Ti2WSi6 [C222] by GGA-PBEsol => K_0 180 GPa
InSc3O [#221] by r²SCAN => K_0 106 GPa